fluorinated alpha-Al₂O₃(0001) with 15.3 × 10¹⁴ bridging F atoms/cm², surface Al atom (bonded to 2 F and 3 O, and to O of the adsorbate; 0.8 Å below the adsorbate-free surface's top heavy atom; one of 2 alike) beside reacted atomic O (turned into FO (with F from the slab, on Al)), at a coverage of 0.73/nm²
functional: r2SCAN+rVV10
remark: other products may be lower
smallest bond length d(Al–F): 1.75 Å
longest Al–F bond length: 1.76 Å
smallest bond length d(Al–O): 1.90 Å
longest Al–O bond length: 1.94 Å
d(Al–O_ads): 1.83 Å